AlAs1−xPx (x = 0.0625)/AlxGa1−xAs (x = 0.625) interface grown on Al0.9375Ga0.0625As(001) | HSE06 + SOC | CBM of Al0.625Ga0.375As relative to AlAs0.9375P0.0625 0.237 eV | VBM of AlAs0.9375P0.0625 relative to Al0.625Ga0.375As -0.245 eV | theoretical energy gap of AlAs0.9375P0.0625 1.969 eV | theoretical energy gap of Al0.625Ga0.375As 1.961 eV
ML SnO in contact with PdBi2 | r2SCAN+rVV10 | W_ad (unrelaxed) 0.258 J m-2 | out-of-plane spacing between the 2D layer and the electrode 3.739 angstrom | work function Φ of the contact 3.802 eV | vacuum level with the sheet relative to that without it -0.115 eV
hexagonal Ti3SiC2 (0001)/cubic LaRh2 (111) interface | r2SCAN+rVV10 | work of separation 4.00 J m-2 | shortest interfacial contact distance 2.35 angstrom | interfacial contact potential 1.89 eV
P3221 SiO2(10-10) on P4/mmm TiAl(101) | r2SCAN+rVV10 (remark: an idealized interface; this method failed its lab check) | inverse interface capacitance 1/C_i (ions frozen) -2.8 m²/F | EOT adder in the frozen-ion approximation -1.0 angstrom